Simulation summary

Within PBEsol, FeTaF6 (Fm-3m) is found to have a density of states within about 0.2 eV of the Fermi level of 0.600 states/eV per atom, a spin polarisation near the Fermi level of -100 %, a shear modulus (Hill average) of 22.44 GPa, a Young's modulus (Hill average) of 61.22 GPa, an elastic constant C11 of 149.2 GPa and an elastic constant C12 of 37.99 GPa.

Within BEEF-vdW, CoFeMoSi (F-43m) is found to have a volume of 12 Å³/atom.

AgMg2GaTe4 (I-42m) was studied in r2SCAN, where its lowest optical phonon at the zone centre (negative if imaginary) equals 40.11 cm⁻¹, its lattice thermal conductivity across the c axis at 300 K equals 2.856 W/(m K) and its mean lattice thermal conductivity at 300 K with a single isotope of each element equals 2.884 W/(m K).

Within r2SCAN+SOC, CrS2 (P-3m1) is found to have a net magnetic moment of 0.7 μB/atom.